PBE gives a (0001)-oriented surface of hexagonal Na3Sb (P6_3/mmc, no. 194) (4.7 Å slab) (remark: doubtful: it includes the strain energy of another functional's geometry) a surface energy of 0.27 J/m².